Computed values

N12-SX predicts that monoclinic K4TlInCl6 (C2/m) has a ΔE_mix vs. Immm K2TlCl3 and Immm K2InCl3 of -0.030 meV per atom.